When GdLuNi4Al10 (space group C2/m) is calculated with PBEsol, the density is 5.457 g/cm³, the mean distance to the nearest neighbour is 2.432 Å, the lattice constant a is 8.059 Å, the lattice constant b is 9.330 Å, the lattice constant c is 7.714 Å and the β of the conventional cell is 118.6 °. We ran HSE06 on Mn_{Ti} in TiCuAl5 (space group R3m) (1 out of 4) (remark: doubtful) and found that its substitution energy is -0.23 eV. We ran HSE06 on Ga_{Al} in TiMo5Al2 (space group R-3m) (1 out of 8) (remark: doubtful: it includes the strain energy of another functional's geometry) and found that its substitution energy is 0.22 eV. We ran r2SCAN on SrCa2O3 (space group P-3m1) and found that its electron effective mass is 0.55 electron masses.